{"formula": "CuGaW2O8", "sg": "P2", "case": "-3% biaxial strain in the (001) plane", "xc": "PBE", "lattice parameter a [angstrom]": 4.528, "cell length b [angstrom]": 5.556, "c lattice constant [angstrom]": 5.118, "crystal density [g/cc]": 8.111, "⟨d_NN⟩ [angstrom]": 1.891, "smallest first-neighbour distance of oxygen [angstrom]": 1.819}
{"formula": "SbTaS2Se2", "sg": "P-6m2", "case": "[11-20] axis strained uniaxially by +0.5%", "xc": "PBE+D3(BJ)", "lattice parameter a [angstrom]": 3.488, "c lattice constant [angstrom]": 12.41, "crystal density [g/cc]": 6.644, "⟨d_NN⟩ [angstrom]": 2.629, "smallest first-neighbour distance of sulfur [angstrom]": 2.649, "maximum first-shell bond length around sulfur [angstrom]": 2.654}
{"formula": "ScCu2InO4", "sg": "P-3m1", "case": "[1-100] axis strained uniaxially by +1%", "xc": "PBE", "lattice parameter a [angstrom]": 3.325, "c lattice constant [angstrom]": 11.56, "crystal density [g/cc]": 5.299, "⟨d_NN⟩ [angstrom]": 1.927, "smallest first-neighbour distance of scandium [angstrom]": 2.152, "maximum first-shell bond length around scandium [angstrom]": 2.165}
{"formula": "Hf2AuCuSi4", "sg": "P-4m2", "case": "(110) plane strained biaxially by +0.8%", "xc": "PBEsol", "lattice parameter a [angstrom]": 3.718, "c lattice constant [angstrom]": 9.106, "crystal density [g/cc]": 9.627, "⟨d_NN⟩ [angstrom]": 2.606, "smallest first-neighbour distance of hafnium [angstrom]": 2.715, "maximum first-shell bond length around hafnium [angstrom]": 3.097}